DFT results

Within DFT (PBE), monoclinic AlBN2 (space group Cm) (+0.5% (001) biaxial strain) is found to have a strain energy of 0.643 meV/atom and a mean biaxial stress (tension positive) of 2.538 GPa.